Computed values

According to DFT (r2SCAN), MoPtSi in Pnma has an enthalpy of formation of -0.50 eV atom⁻¹.
At the DFT (r2SCAN) level, Sc2Pd2Al in C2/c shows a Sc 3d PDOS at EF (states/eV/Sc atom) of 0.82, a Pd 4d PDOS at EF (states/eV/Pd atom) of 0.15 and an Al 3p PDOS at EF (states/eV/Al atom) of 0.63.
At the r²SCAN+rVV10 shifted to the HSE06 gap level, PbC2O4 in #2 shows a photon energy at which the direct absorption coefficient reaches 1 μm⁻¹ of 4.20 eV, a calculated onset energy in excess of the band gap Eg of 0.04 eV, a photon energy at which the direct absorption coefficient reaches 10 μm⁻¹ of 5.78 eV, a direct optical absorption coefficient α at λ = 589 nm of 0.00 per μm and an ideal solar cell efficiency η (thickness L = 0.5 μm, direct absorption) of 0.0 %.
At the DFT (r2SCAN) level, AcAgS2 in P21/c shows an atomic volume of 24.5 A^3/atom.
At the r²SCAN shifted to the HSE06 gap + spin-orbit coupling level, Sb2Te2Se in #160 shows a refractive index n (λ → ∞) of 6.07, a clamped-ion dielectric permittivity ε(∞) of 36.9, a RI at 589 nm of 5.42, a birefringence in the long-wavelength limit of 0.772, a birefringence (λ = 589 nm) of 2.065 and a photon energy at which the direct absorption coefficient reaches 1 μm⁻¹ of 0.43 eV.
According to DFT (r2SCAN), ScAgZnGa in F-43m has a CIELAB lightness L* of 78, a CIE a* of 1, a colour coordinate b* of 10 and a chroma C* of 10.
At the DFT (r2SCAN) level, Na2HF in #166 shows an effective mass of conduction electrons within the a–b plane of 0.68 m_0 and a me*[001] of 0.40 m_0.
According to DFT (r2SCAN), Ce3Th2PaN6 in #12 has an enthalpy of formation of -1.75 eV atom⁻¹.
According to r²SCAN+rVV10, Rb3Sr2PaSe6 in #12 has an enthalpy of formation of -1.88 eV atom⁻¹.
At the r²SCAN+rVV10 level, Fr4TlSbCl12 in #123 shows a ΔE_hull of 0.0 meV atom⁻¹, a D_calc of 4.78 g/cc and a ΔEf with SOC of -1.640 eV atom⁻¹.
At the DFT (r2SCAN) level, Mg5InGa in #123 shows a real dielectric function ε1(633 nm) of -25 and an optical dielectric constant (imaginary part, 633 nm) of 24.
At the hybrid DFT (HSE06) level, Mg6AlO8 in #225 shows a calculated band gap in one spin channel of 7.21 eV.
At the r²SCAN shifted to the HSE06 gap level, Ag5BiSe4 in #12 shows a refractive index n (λ → ∞) of 3.76, a clamped-ion dielectric permittivity ε(∞) of 14.2, a RI at 589 nm of 4.32, a birefringence in the long-wavelength limit of 0.125, a birefringence (λ = 589 nm) of 0.599 and a photon energy at which the direct absorption coefficient reaches 1 μm⁻¹ of 1.20 eV.
At the DFT (r2SCAN) level, Zn2InSbO6 in #15 shows a ΔE_hull of 91 meV atom⁻¹, a cohesive energy per atom of 4.09 eV atom⁻¹, a D_calc of 5.73 g/cc and a ΔEf with SOC of -1.593 eV atom⁻¹.
At the hybrid DFT (HSE06) level, Ti3SeCl7 in #143 shows a calculated band-gap energy of 2.40 eV.
At the DFT (r2SCAN) level, Ca2ScPd4Ga3 in #115 shows a NN Pd–Ga separation of 2.51 Å, a NN Sc–Pd separation of 2.67 Å and a NN Ca–Ga separation of 3.19 Å.